Simulation summary

Calculations on Fm-3m NaCl (110)/P21/m In6S7 (100) with r2SCAN+rVV10 yield an ideal work of separation of 0.450 J m-2, a minimum interfacial distance of 2.76 Å and an interface dipole barrier of -0.939 eV.

Calculations on Cr (110) on a N-terminated tungsten carbide-structured TaN (10−12) substrate with r2SCAN+rVV10 yield an ideal work of separation of 3.33 J m-2, a work of adhesion (lesser of the work of separation and twice the metal surface energy) of 3.33 J m-2, an angle of contact of 86.4 degrees and a separation between the metal and substrate slabs of 1.34 Å.

With r2SCAN+rVV10, we obtain for Fm-3m NaCl (110)/Cmc21 HfGeTe4 (010) an ideal work of separation of 0.232 J m-2, a minimum interfacial distance of 3.25 Å and an interface dipole barrier of 0.0855 eV.

Calculations on P42/mnm TiO2 (100)/Pnma BaSi2O5 (100) with r2SCAN+rVV10 yield an ideal work of separation of 0.313 J m-2, a minimum interfacial distance of 2.70 Å and an interface dipole barrier of 0.448 eV.

With r2SCAN+rVV10, we obtain for P63mc PbI2(0001) [4H polytype] on R-3m KErTe2(10-11), fit 2 an ideal work of separation of 0.166 J m-2, a minimum interfacial distance of 3.35 Å and an interface dipole barrier of 0.249 eV.

Calculations on Rh (111) on a NbN (001) substrate with r2SCAN+rVV10 yield an ideal work of separation of 3.61 J m-2, a work of adhesion (lesser of the work of separation and twice the metal surface energy) of 3.61 J m-2, an angle of contact of 69.3 degrees and a separation between the metal and substrate slabs of 2.15 Å.

Calculations on Fm-3m KF (100)/R-3m LaCuO2 (01-12) with r2SCAN+rVV10 yield an ideal work of separation of 0.602 J m-2, a minimum interfacial distance of 2.58 Å and an interface dipole barrier of -1.61 eV.

Calculations on I-42d SiO2(100) on C2/c Bi2Ti4O11(100) with r2SCAN+rVV10 yield an ideal work of separation of 0.285 J m-2, a minimum interfacial distance of 1.63 Å and an interface dipole barrier of 0.893 eV.

With r2SCAN+rVV10, we obtain for Fm-3m NaCl (100)/P-4m2 Ga2AsP (001) [zincblende (100)] an ideal work of separation of 0.456 J m-2, a minimum interfacial distance of 2.91 Å and an interface dipole barrier of -1.19 eV.

With r2SCAN+rVV10, we obtain for bilayer Pt2TlSe3 a W_sep of 0.471 J m-2, an interfacial shear stiffness of 36.1 GPa/nm and a vertical separation Δz from the lower layer's top atom to the upper layer's bottom atom of 1.73 Å.

Calculations on P63/mmc Os (0001)/Pnma NiSi (111), fit 2 with r2SCAN+rVV10 yield an ideal work of separation of 4.87 J m-2, a minimum interfacial distance of 2.31 Å and a work function difference (Os minus NiSi) of 0.495 eV.

Calculations on Fm-3m K2Se(111) on I4/mmm KAgO(101) with r2SCAN+rVV10 yield an ideal work of separation of 0.466 J m-2, a minimum interfacial distance of 2.58 Å and an interface dipole barrier of 0.440 eV.

Calculations on Fm-3m SrCl2 (110)/P-421m BaS3 (001) with r2SCAN+rVV10 yield an ideal work of separation of 0.299 J m-2, a minimum interfacial distance of 2.95 Å and an interface dipole barrier of -0.0388 eV.

Calculations on Fm-3m Rh2P (100)/F-43m CdSe (100) with r2SCAN+rVV10 (remark: this method failed a lab check: work of separation) yield an ideal work of separation of 2.16 J m-2.

With r2SCAN+rVV10, we obtain for F-43m ZnS (110)/I41/a BaWO4 (001) an ideal work of separation of 0.425 J m-2, a minimum interfacial distance of 2.00 Å and an interface dipole barrier of 1.25 eV.

With r2SCAN+rVV10, we obtain for Pd (001) on a Ca-terminated CaSnO3 (010) substrate (remark: this method failed a lab check: a work of adhesion's change between two substrates) an ideal work of separation of 1.24 J m-2, a work of adhesion (lesser of the work of separation and twice the metal surface energy) of 1.24 J m-2 and an angle of contact of 114 degrees.

With r2SCAN+rVV10, we obtain for P-6m2 WC (10-10)/Fm-3m NdSb (100) an ideal work of separation of 1.96 J m-2, a minimum interfacial distance of 2.30 Å and a work function difference (WC minus NdSb) of 1.49 eV.

With r2SCAN+rVV10, we obtain for I4/mcm CuAl2 (101)/Pnnm RuSb2 (010) (remark: this method failed a lab check: work of separation) an ideal work of separation of 1.76 J m-2.

Calculations on R3m MoS2 (0001)/P42/mmc PtS (112) with r2SCAN+rVV10 yield an ideal work of separation of 0.390 J m-2, a minimum interfacial distance of 2.55 Å and an interface dipole barrier of -0.505 eV.

Calculations on Fm-3m Cu (111)/Pm-3m MgAu (111) with r2SCAN+rVV10 yield an ideal work of separation of 2.38 J m-2, a minimum interfacial distance of 2.49 Å and a work function difference (Cu minus MgAu) of 0.497 eV.

Calculations on Fm-3m Ir (111)/I4/mcm W5Si3 (110), fit 2 with r2SCAN+rVV10 yield an ideal work of separation of 5.97 J m-2, a minimum interfacial distance of 2.45 Å and a work function difference (Ir minus W5Si3) of 0.866 eV.

Calculations on Im-3m Fe(110) on Fm-3m BaF2(110) with r2SCAN+rVV10 (remark: this method failed a lab check: work of separation) yield an ideal work of separation of 0.399 J m-2.

With r2SCAN+rVV10, we obtain for Pnma PbCl2 (100)/Fd-3m Ge (100) an ideal work of separation of 0.693 J m-2, a minimum interfacial distance of 2.27 Å and an interface dipole barrier of 1.12 eV.

Calculations on Fm-3m DyH2 (111)/P63mc AlN (0001)A, fit 2 with r2SCAN+rVV10 (remark: this method failed a lab check: work of separation) yield an ideal work of separation of 2.38 J m-2.